## Pca2₁ Hf0.5Zr0.5O2 with 6.25% Lu on cation sites, compensated by vacancies on 1.56% of O sites, fully relaxed (zero stress), one Hf15Zr15Lu2O63 SQS realization, single ferroelectric domain, Voigt axes 1 ∥ long lattice vector and 3 ∥ P counted from fluorite
r2SCAN+rVV10 results
remark: not checked against measurements
piezoelectric constant e33: -1.35 C/m²
piezoelectric constant e31: -1.26 C/m²
piezoelectric constant e32: -1.51 C/m²
piezoelectric constant e15: -0.18 C/m²
piezoelectric constant e24: 0.66 C/m²

## Ar + Ga system (two neutral atoms in free space), lowest-lying state found, central collision (b = 0), energy in the centre-of-mass frame
scalar-relativistic CCSD(T) results
remark: not checked against measurements
distance of closest approach (at 1 eV): 2.274 Å
distance of closest approach (at 3 eV): 1.932 Å
distance of closest approach (at 10 eV): 1.580 Å
distance of closest approach (at 30 eV): 1.288 Å
distance of closest approach (at 100 eV): 0.977 Å
distance of closest approach (at 300 eV): 0.722 Å

## amorphous In2O3, In atom (bonded to 4 O; to 5 O without the defect; 2.58 Å from the defect) at an O vacancy (charge 0; the missing O was bonded to 4 In; nearest metals In at 1.8 Å, In at 2.0 Å, In at 2.6 Å, In at 3.0 Å and In at 3.7 Å)
HSE06 on r2SCAN geometries results
remark: such values missed their lab check, which had only other elements; a learned potential made the glass; it may ionize in a larger cell
quadrupole coupling C_Q of ¹¹⁵In: 302 MHz

## beta-Ga2O3 (C2/m, #12), Be incorporated on the Ga sublattice, Ga lattice site with tetrahedral coordination, defect charge -1, mean over crystal directions, ignoring scattering by mobile carriers
HSE06 (partly with r2SCAN force constants) + T-matrix and Boltzmann transport results
remark: the same calculation in r2SCAN missed its lab check on dopants that give free carriers; the defect's scattering is probably a little low; the change in the bonds probably reaches beyond the atoms calculated
threshold defect concentration (lowering the lattice thermal conductivity at 300 K by 10%): 1.4e+20 cm⁻³

## non-crystalline Si3N4 with 4.3 surface NH2 and 4.3 surface NH per square nanometer, reaction N-H* + MoCp2H2 → N-MoH2(C5H5)* + CpH (MoCp2H2 = bis(cyclopentadienyl)dihydridomolybdenum) at a full inhibitor layer of acetylacetone (enol) (bound by Hacac + NH2* → C5H7O2* + NH3; 3.4 per nm²), in-plane cell area 1.16 nm²
rev-vdW-DF2//r2SCAN+rVV10 results
remark: not checked against measurements; a structure isn't fully relaxed; from a constrained structure, not a true saddle; its edge-sharing tetrahedra may be unusually reactive; one patch of a glass that a learned potential made; the slab has a lower form
transition-state energy (relative to the separated reactants): 7.23 eV
activation barrier (from the adsorbed state): 7.83 eV
shift of the transition-state energy by the inhibitor (inhibited less uninhibited surface, each at its best site): 5.88 eV

## hydrogenated amorphous silicon nitride (a-SiN:H, 20 at.% H, Si44N62H26 supercell), reaction Si-H + CH3OH → Si-OCH3 + H2 of one molecule with one Si-H bond, at one 1.48 Å Si–H bond selected for a low transition-state energy, attacked Si coordinated by 1 H and 3 N, leaving H by 1 Si
r2SCAN on r2SCAN+rVV10 geometries results
remark: barely checked against measurements; the glass is a bond-switching model; probably about 0.2 eV too low, to judge by coupled cluster on molecules
transition-state energy (relative to the free gas and the empty glass): 1.06 eV
activation barrier (from the molecule's lowest state beside the bond): 1.54 eV

## gas-phase reaction HN(CH3)2 + SiH(NH2)3 → H2 + Si(NH2)3(N(CH3)2), second reactant: a molecular model of a hydride on nitride; surface modeled: silicon nitride
transition-state theory with Eckart tunneling on PW6B95-D3(BJ)//ωB97X-D3(BJ) results
remark: not checked against measurements
log10 of the rate constant in cm³ molecule⁻¹ s⁻¹ (100 °C, high-pressure limit): -30.9
log10 of the rate constant in cm³ molecule⁻¹ s⁻¹ (200 °C, high-pressure limit): -27.8
log10 of the rate constant in cm³ molecule⁻¹ s⁻¹ (300 °C, high-pressure limit): -25.6
log10 of the rate constant in cm³ molecule⁻¹ s⁻¹ (400 °C, high-pressure limit): -24.1

## the aqueous conversion of [Ga(C2H3O2)2(H2O)4]⁺ (octahedral, singlet, ligand bound by 2 carboxyl O) to [Ga(C2H3O2)2(H2O)3]⁺ (octahedral, singlet, ligand bound by 3 carboxyl O), balanced by liquid water; ligand, in any protonation state: acetate
LC-ωPBE-D3(BJ)/SMD//B3LYP-D4 with no outer waters results
remark: not checked against measurements
standard Gibbs energy change at 25 °C: 2.6 kJ/mol

## bare Mo(110), Cl atom (in Cl4W; bonded to W, and to Mo of the surface; one of 2 alike) of the adsorbed product of the step WCl5 → WCl4* + Cl*, coverage 0.89 per nm²
PBEsol ΔSCF on r2SCAN+rVV10 geometries results
remark: its lab check passed, but had no case like this; the product may have lower forms
core-level Cl 2p3/2 binding energy (from the Fermi level, calibrated to one measured line): 199.11 eV

## InGaZnO4 in the amorphous phase, O atom (bonded to 2 In and 1 Ga; to 2 In and 2 Ga without the defect; 3.17 Å from the defect) at an O vacancy (charge +2; the missing O was bonded to 1 In, 1 Ga and 1 Zn; nearest metals In at 2.1 Å, Zn at 2.2 Å, Ga at 2.4 Å, Zn at 2.9 Å and Zn at 3.0 Å)
LAK on r2SCAN geometries results
remark: such values missed their lab check; a learned potential made the glass
quadrupole coupling C_Q of ¹⁷O: -2.74 MHz

## rutile TiO2 supercell (8 formula units) with 1 Sc and 1 V substituting for Ti atoms, lowest-energy configuration found, relaxed to zero stress, space group P1, parent rutile axes with a ≤ b
DFT (LDA) results
remark: the same calculation in PBEsol on the r2SCAN+rVV10 structure missed its lab check
optical permittivity along a: 6.87
optical permittivity along b: 6.84
optical permittivity along c: 8.14

## gas-phase dissociative electron attachment e⁻ + n-C3F7I → C2F5⁻ + CF2I, parent molecule: heptafluoro-1-iodopropane
r2SCAN-D4//ωB97X-D3(BJ) results
remark: not checked against measurements
thermochemical threshold energy at 0 K: 1.69 eV

## Si-Cl bond cleavage in SiH(SiH3)2-Cl (cluster model of halogen-etched Si) by aqueous OH⁻, 3 additional explicit water molecules, 1 M etchant, direct pathway without adduct formation
DLPNO-CCSD(T)/CBS//B3LYP-D4 plus ωB97M-V/SMD solvation results
remark: this method missed its lab check; rough, as its top isn't a saddle
Gibbs energy barrier at 25 °C (largest rise from the reactants or any minimum reached first): 43.8 kJ/mol
log10 of the Eyring rate per bond in s⁻¹ (25 °C, 1 mol/L of etchant): 5.1

## cubic Rh (Fm-3m, #225), freestanding 0.76 nm thick membrane with (100) surface orientation, made, slab of 4 atomic layers, ordered F adlayer (6.9 atoms/nm²) on the top surface, 300 K, transport along [001]
RPBE on rescaled r2SCAN geometries results
remark: not checked against measurements; functionals differ widely on its moments
ballistic conductance per width: 14.9 G₀/nm
ballistic conductance per cross-sectional area: 1.50 ×10¹⁵ S/m²
ratio to the bulk's ballistic conductance per area: 0.642
ratio to the bulk's conductivity (at the same constant relaxation time): 0.374
ratio to the clean film's ballistic conductance (along the same crystal direction): 0.719

## dried a-SiO2 slab with a free OH coverage of 1.4 nm⁻² and strained Si exposed at the surface, surface O atom (bonded to H and Si; donating an H bond to O; 0.8 Å below the adsorbate-free surface's top heavy atom) beside reacted MeSO3H (split into CH3O3S (on Si) and H (on O)), surface coverage 0.69 nm⁻²
HSE06 ΔSCF on r2SCAN+rVV10 geometries results
remark: its lab check passed, but had no case like this; one small patch, and a learned potential made the glass; the surface is metastable, as it has a lower form; other products may be lower
core-level O 1s binding energy (from the vacuum level of the adsorbate-free surface, calibrated to one measured line): 538.11 eV
core-level O 1s binding-energy shift (relative to the substrate's own line): -0.05 eV

## gaseous SnCl2(NMe2)2⁺, doublet, cation of: dichlorobis(dimethylamido)tin
ωB97X-D3(BJ) results
lowest Hirshfeld spin population on one dimethylamido ligand: 0.00
highest Hirshfeld spin population on one dimethylamido ligand: 0.97

## wurtzite Al0.75Sc0.25N with Y on 16.7% of the cation sites, (0001) film at -2% biaxial strain, one quasi-random Al28Sc12Y8N48 cell, single domain
r2SCAN+rVV10 results
remark: not checked against measurements
elastic constant C11: 271 GPa
elastic constant C12: 153 GPa
elastic constant C13: 132 GPa
elastic constant C33: 227 GPa
elastic constant C44: 74 GPa

## the gas-phase dissociative ionization e⁻ + MoCl2(OH) → MoCl(OH)⁺ + Cl + 2 e⁻
PBE0-D3(BJ)//ωB97X-D3(BJ) results
remark: not checked against measurements
thermochemical threshold energy at 0 K: 12.04 eV

## orthorhombic Pca2₁ ZrO2 with Ce on 12.5% of cation sites, the dopants ordered in consecutive neighbouring cation planes perpendicular to the polar phase's b axis, supercell of Zr28Ce4O64, σij = 0 for all components
DFT-HSE06 results
remark: not checked against measurements
calculated band gap (counting any defect levels): 4.02 eV

## H/MoSi2(112) (tetragonal, Si termination, Cl precoverage 4.8 nm⁻²), slab cell with a surface area of 1.24 nm²
RPBE//rev-vdW-DF2 results
remark: the same calculation in rev-vdW-DF2 missed its lab check on clean surfaces
formation energy (against H2(g)): -0.10 eV
change in adsorption energy from the clean surface (positive if weaker): 0.38 eV

## clean C54 TiSi2(001) surface, surface Ti atom (bonded to 6 Si, and to N of the adsorbate; 0.1 Å below the adsorbate-free surface's top heavy atom) beside intact adsorbed N2, surface coverage 0.64 nm⁻²
RPBE ΔSCF on r2SCAN+rVV10 geometries results
remark: its lab check passed, but had no case like this; the thin slab distorts; the surface is metastable, as it has a lower form; a bond of the surface opens
core-level Ti 2p3/2 binding-energy shift (relative to the substrate's own line): 0.43 eV

## Ni in place of one Sc atom 0.2 Å below the Al/Sc-terminated Al3Sc(111) surface
r2SCAN+rVV10 on rescaled rev-vdW-DF2 geometries results
remark: the same calculation in rev-vdW-DF2 missed its lab check on pure metals
substitution energy (Ni taken from ferromagnetic solid Ni, Sc returned to solid Sc): 1.60 eV
segregation energy (from the like site 4.9 Å deep, negative if this site is favored): -0.60 eV

## amorphous In-Ga-Zn oxide (In:Ga:Zn = 1:2:1), In atom (neighbours O at 2.09, 2.14, 2.20, 2.24, 2.24 and 2.34 Å; nearest metal Ga at 2.95 Å; 4.74 Å from the defect) at an O vacancy (charge +1; the missing O was bonded to 1 In, 1 Ga and 1 Zn; nearest metals Ga at 1.9 Å, Zn at 2.0 Å, In at 2.6 Å, In at 3.1 Å and Ga at 3.4 Å)
DFT-r2SCAN results
remark: a learned potential made the glass; this form is never the stable one in HSE06
net s spin on the atom (in its PAW sphere): 0.005 electrons
net p spin on the atom (in its PAW sphere): 0.002 electrons
net d spin on the atom (in its PAW sphere): 0.000 electrons

## Ge (Fd-3m), in tension along [210], other stresses relaxed
DFT-PBEsol results
true tensile stress (at 1% tensile strain): 1.06 GPa
true tensile stress (at 2.5% tensile strain): 2.62 GPa
true tensile stress (at 5% tensile strain): 5.01 GPa
true tensile stress (at 7.5% tensile strain): 7.09 GPa
true tensile stress (at 10% tensile strain): 8.77 GPa
true tensile stress (at 12.5% tensile strain): 10.1 GPa

## clean AlN(10-10) surface, surface Al atom (bonded to 3 N, and to P of the adsorbate; level with the adsorbate-free surface's top heavy atom) beside intact adsorbed PH3, surface coverage 1.08 nm⁻²
HSE06 ΔSCF on r2SCAN+rVV10 geometries results
remark: its lab check passed, but had no case like this
core-level Al 2p3/2 binding-energy shift (relative to the substrate's own line): 0.45 eV

## one Ru adatom on unsupported graphene with a double vacancy whose 4 dangling bonds are each capped by one H, at its adsorption site
r2SCAN+rVV10 results
remark: this method missed its lab check
distance from the sheet's mid-plane: 1.43 Å

## clean TiN(100) surface, reaction MoCl5 → MoCl4* + Cl* at a full inhibitor layer of benzenethiol (bound by PhSH → C6H5S* + ½ H2; 2.8 per nm²), less one molecule per cell,, in-plane cell area 1.78 nm²
r2SCAN+rVV10 results
remark: not checked against measurements; an unconfirmed saddle; the inhibitors move aside, over an unknown barrier
transition-state energy (relative to the separated reactants): -4.22 eV
activation barrier (from the adsorbed state): 1.21 eV
shift of the transition-state energy by the inhibitor (inhibited less uninhibited surface, each at its best site): 1.41 eV

## the reaction RuO4* → RuO3* + O* on Ru(0001) precovered with 5.9 O per nm², 1.02 nm² cell
RPBE//rev-vdW-DF2 results
remark: a bond is so stretched that an adsorbate may be little more than its pieces; an adsorbed state may be short-lived; a ligand has nearly left the adsorbed molecule; no saddle was found on the path; the top lies below the separated reactants or products
energy of the proposed path's top above the adsorbed reactant: -0.01 eV

## BuNH2 adsorbed on Si0.5Ge0.5(100)-(2×1), with one H on each dimer atom, adsorbed as the whole molecule, 0.82 per square nanometre
r2SCAN+rVV10 results
remark: one random arrangement of the alloy
net Bader charge on the adsorbate: 0.00 e
vacuum level shift on adsorption: -0.41 eV

## zinc-blende GaAs (F-43m, #216), B at an interstitial site, net charge +1 per defect, number density 1 x 10^20/cm^3, scattering by free charge carriers excluded
HSE06 (partly with r2SCAN force constants) + T-matrix and Boltzmann transport results
remark: the same calculation in r2SCAN missed its lab check on dopants that give free carriers; the defect's scattering is probably a little low; from a small supercell, whose images affect the defect strongly
lattice thermal conductivity at 200 K: 32.6 W/(m K)
lattice thermal conductivity at 400 K: 18.9 W/(m K)
lattice thermal conductivity at 600 K: 13.6 W/(m K)

## CrO2 + O⁺ + 2e⁻ channel in the electron ionization of gas-phase CrO3
B2GP-PLYP-D3(BJ)//ωB97X-D3(BJ) results
remark: not checked against measurements; the double hybrid and the other functionals disagree; spin-contaminated
thermochemical threshold energy at 0 K: 19.51 eV

## the reaction H2O* + O* → 2 OH* on Si-terminated TaSi2(10-12)
optB88-vdW//rev-vdW-DF2 results
remark: the same calculation in rev-vdW-DF2 missed its lab check; the surface itself rearranges
activation barrier from the separately adsorbed reactants: 0.21 eV